Calculated properties

* Y3CuGeSe7 in P63: DFT-r2SCAN (remark: signs depend on the cell's orientation) piezoelectric strain tensor component d14 -2.4 pC/N, piezoelectric strain tensor component d15 -9.2 pC/N, piezoelectric strain tensor component d31 -21.9 pC/N, piezoelectric strain tensor component d33 64.1 pC/N
* ordered MoSe1.5S0.5 in P-6m2, no. 187: r²SCAN+rVV10 and r²SCAN (remark: signs depend on the cell's orientation) piezoelectric strain tensor component d22 0.0 pC/N